Calculated properties

formula & space group & functional & result \\
\hline
NdSb (neodymium antimonide) & P4/mmm & r2SCAN+rVV10 & mean Bader basin volume (Nd) 22.2 Å³; mean Bader basin volume (Sb) 34.9 Å³ \\
YPSe$_3$S & P-1 & r2SCAN+rVV10 & mean Bader basin volume (Y) 15.2 Å³; mean Bader basin volume (P) 13.5 Å³; mean Bader basin volume (Se) 32.5 Å³; mean Bader basin volume (S) 28.5 Å³ \\
V$_6$IrPd intermetallic & Pm-3 & r²SCAN & mean Bader basin volume (V) 10.9 Å³; mean Bader basin volume (Ir) 22.8 Å³; mean Bader basin volume (Pd) 19.9 Å³ \\
CoSb2F8 & C2/m & r2SCAN+U+rVV10 & mean Bader basin volume (Co) 9.9 Å³; mean Bader basin volume (Sb) 19.7 Å³; mean Bader basin volume (F) 14.6 Å³ \\
Ba$_2$BiInTe$_5$ (barium bismuth indium telluride) & Cmc2$_1$ & r2SCAN+rVV10 & mean Bader basin volume (Ba) 28.8 Å³; mean Bader basin volume (Bi) 26.9 Å³; mean Bader basin volume (In) 23.6 Å³; mean Bader basin volume (Te) 44.6 Å³ \\
Co$_4$PdPt$_5$ intermetallic & P4/mmm & r²SCAN & mean Bader basin volume (Co) 9.9 Å³; mean Bader basin volume (Pd) 14.2 Å³; mean Bader basin volume (Pt) 16.6 Å³ \\
SrGa2P2 & R-3m & r²SCAN & mean Bader basin volume (Sr) 18.6 Å³; mean Bader basin volume (Ga) 17.8 Å³; mean Bader basin volume (P) 28.8 Å³ \\
Sc$_2$HgTl intermetallic & Fm-3m & r²SCAN & mean Bader basin volume (Sc) 13.0 Å³; mean Bader basin volume (Hg) 30.7 Å³; mean Bader basin volume (Tl) 32.0 Å³ \\
SrAuAl$_4$ intermetallic & Cmcm & r²SCAN & mean Bader basin volume (Sr) 18.0 Å³; mean Bader basin volume (Au) 36.0 Å³; mean Bader basin volume (Al) 16.9 Å³ \\
LaIrSn intermetallic & P-62m & r²SCAN & mean Bader basin volume (La) 20.9 Å³; mean Bader basin volume (Ir) 26.2 Å³; mean Bader basin volume (Sn) 22.0 Å³ \\
Sc$_4$RuAg intermetallic & P4/mmm & r²SCAN & mean Bader basin volume (Sc) 16.3 Å³; mean Bader basin volume (Ru) 29.2 Å³; mean Bader basin volume (Ag) 28.9 Å³ \\
C$_7$H$_6$BrN$_3$O & P-1 & r2SCAN+rVV10 & mean Bader basin volume (C) 8.3 Å³; mean Bader basin volume (H) 6.0 Å³; mean Bader basin volume (O) 17.3 Å³; mean Bader basin volume (N) 13.2 Å³; mean Bader basin volume (Br) 35.8 Å³ \\
Sr$_5$Al$_9$ intermetallic & R-3m & r²SCAN & mean Bader basin volume (Sr) 20.8 Å³; mean Bader basin volume (Al) 27.7 Å³ \\
Fe$_3$Rh$_2$Pd intermetallic & P4/mmm & r²SCAN & mean Bader basin volume (Fe) 10.6 Å³; mean Bader basin volume (Rh) 16.4 Å³; mean Bader basin volume (Pd) 17.1 Å³ \\
Y$_2$Ni$_3$CuSn$_4$ intermetallic & P-4m2 & r²SCAN & mean Bader basin volume (Y) 16.8 Å³; mean Bader basin volume (Ni) 17.0 Å³; mean Bader basin volume (Cu) 16.1 Å³; mean Bader basin volume (Sn) 23.1 Å³ \\
UNa$_3$Ge$_2$Te$_6$ & C2/m & r2SCAN+rVV10 & mean Bader basin volume (Na) 10.2 Å³; mean Bader basin volume (U) 22.0 Å³; mean Bader basin volume (Ge) 20.1 Å³; mean Bader basin volume (Te) 44.3 Å³ \\
TiCuSi (titanium copper silicide) & Pnma & r²SCAN & mean Bader basin volume (Ti) 10.4 Å³; mean Bader basin volume (Cu) 13.4 Å³; mean Bader basin volume (Si) 16.9 Å³ \\
TiV$_4$Mn$_5$ intermetallic & P4/mmm & r²SCAN & mean Bader basin volume (Ti) 10.5 Å³; mean Bader basin volume (V) 11.4 Å³; mean Bader basin volume (Mn) 15.2 Å³ \\
Rh$_3$Ir$_7$ intermetallic & C2/m & r²SCAN & mean Bader basin volume (Rh) 12.8 Å³; mean Bader basin volume (Ir) 14.6 Å³ \\
SnMoF$_6$ (tin molybdenum fluoride) & P-1 & r2SCAN+U & mean Bader basin volume (Sn) 20.3 Å³; mean Bader basin volume (Mo) 10.6 Å³; mean Bader basin volume (F) 16.5 Å³ \\
K3LiHf2S6 & C2/m & r²SCAN & mean Bader basin volume (K) 20.3 Å³; mean Bader basin volume (Li) 4.0 Å³; mean Bader basin volume (Hf) 12.4 Å³; mean Bader basin volume (S) 31.1 Å³ \\
C$_{11}$H$_{14}$CuN$_4$O$_7$ & P-1 & r2SCAN+rVV10 & mean Bader basin volume (Cu) 10.5 Å³; mean Bader basin volume (C) 8.3 Å³; mean Bader basin volume (O) 17.2 Å³; mean Bader basin volume (N) 13.2 Å³; mean Bader basin volume (H) 3.6 Å³ \\
RbP5 & Pmc21 & r2SCAN+rVV10 & mean Bader basin volume (Rb) 28.6 Å³; mean Bader basin volume (P) 24.5 Å³ \\
Rb$_3$NaAg$_2$As$_2$ (rubidium sodium silver arsenide) & Pm & r2SCAN+rVV10 & mean Bader basin volume (Rb) 28.7 Å³; mean Bader basin volume (Na) 12.8 Å³; mean Bader basin volume (Ag) 29.8 Å³; mean Bader basin volume (As) 42.0 Å³ \\